Calculated properties

[r2SCAN meta-GGA] Ca3Zn4Sn2 [C2/m]: states at Fermi level with spin-orbit coupling = 0.30 per eV per atom